Formula  Case  Method  Remark  Result
amorphous InGaZnO$_{4}$ surface with OH at an areal density of 6.9 nm⁻²  surface In atom (bonded to 5 O, and to Cl of the adsorbate; 1.2 Å below the adsorbate-free surface's top heavy atom) beside reacted TaCl5 (split into Cl4Ta (on In and O) and Cl (on Ga)), surface coverage 0.86 nm⁻²  r2SCAN ΔSCF on r2SCAN+rVV10 geometries  its lab check passed, but had no case like this; one small patch, and a learned potential made the glass; the surface is metastable, as it has a lower form; other products may be lower  ΔE$_{B}$(In 3d5/2) relative to the substrate line 0.57 eV; In 3d5/2 CLS in the initial-state approximation, relative to the substrate peak 0.36 eV; relaxation contribution to the In 3d5/2 chemical shift with respect to the substrate peak 0.21 eV
(111) facet of In$_{2}$O$_{3}$ in the bixbyite structure, hydroxylated to 3.4 bridging OH per nm²  surface In atom (bonded to 5 O; 1.7 Å below the surface's top heavy atom; one of 3 alike)  PBEsol ΔSCF on r2SCAN+rVV10 geometries  -  ΔE$_{B}$(In 3d5/2) relative to the substrate line 0.51 eV